Simulation summary

[HSE06] NaTaMoO6 (C2/c): magnetic moment per atom = 0.00 μ_B/atom
[HSEsol] N4TiZn2Zr (P1): magnetic moment per atom = 0.00 μ_B/atom
[LDA] Be3Rh4 (I4/mmm): shear modulus μ = 131 GPa, Young's modulus = 335 GPa
[r2SCAN] Gd8Hf8O27 (P-4m2): E_form = -3.72 eV per atom